{"formula": "bare cubic TaN(100), distorted", "case": "Si atom (bonded to 4 H, and to N of the surface) of intact adsorbed SiH4, coverage 0.65 per nm²", "xc": "RPBE ΔSCF on r2SCAN+rVV10 geometries", "remark": "not checked against measurements; the thin slab distorts; the surface is metastable, as it has a lower form; the slab is probably too thin, so it may be 0.4 eV off; at best metastable, as a reacted form is lower", "XPS chemical shift of Si 2p3/2 vs. Si bonded to 4 H in SiH4(g) (adsorbate-free surface work function added) [eV]": -2.47}
{"formula": "gas-phase reaction HfI4 + SiH3OSiOSiH3 → Hf(SiI(OSiH3)2)I3", "case": "second reactant: a molecular model of a twofold Si, which is a silylene; surface modeled: silica", "xc": "PBE0-D3(BJ)//ωB97X-D3(BJ)", "remark": "not checked against measurements; the new group bends back onto the metal, which a surface may not allow; the bond is only partly broken in the product", "molar reaction enthalpy ΔrH at T = 298 K [kJ/mol]": -83.0}
{"formula": "gas-phase dissociative ionization e⁻ + ZnEt2 → ZnEt⁺ + C2H5 + 2 e⁻", "xc": "B2GP-PLYP-D3(BJ)//ωB97X-D3(BJ)", "remark": "not checked against measurements", "0 K thermochemical threshold energy [eV]": 9.66}
{"formula": "a Si dangling bond (backed by two Si and one O) near the interface of HfO2 on Si(001)", "case": "0.6 Å into the Si from interface 2, the lower (001) face of Si against HfO2, total charge 0, reaction: Si• + H2 → Si-H + H", "xc": "r2SCAN + transition-state theory with a kT/h prefactor", "remark": "one path at one site in one model; the released atom ends up bonded, not free; the same calculation in HSE06 missed its lab check", "decadic logarithm of the forward rate constant in 1/s, corrected for zero-point energy, at 125 °C": 6.5, "decadic logarithm of the forward rate constant in 1/s, corrected for zero-point energy, at 400 °C": 9.4, "log10 kr (s⁻¹, ZPE-corrected, T = 125 °C)": 5.7, "log10 kr (s⁻¹, ZPE-corrected, T = 400 °C)": 8.9}